Calculated properties

| compound | case | functional | remark | result |
|---|---|---|---|---|
| gaseous RuI2(CO)3⁺ | doublet, rearranged, cation of: tricarbonyldiiodoruthenium | ωB97X-D3(BJ) | - | shortest Ru–I distance 2.612 angstrom; shortest Ru–C distance 1.846 angstrom |
| gaseous RuI3⁺ | quintet, cation of: ruthenium triiodide | ωB97X-D3(BJ) | a ground state's spin is unsure | smallest ruthenium–iodine internuclear separation (central atom to ligand) 2.422 angstrom; longest Ru–I distance from the central atom to a ligand 2.459 angstrom; minimum I-Ru-I angle 107 deg; max. bond angle I-Ru-I 146 deg |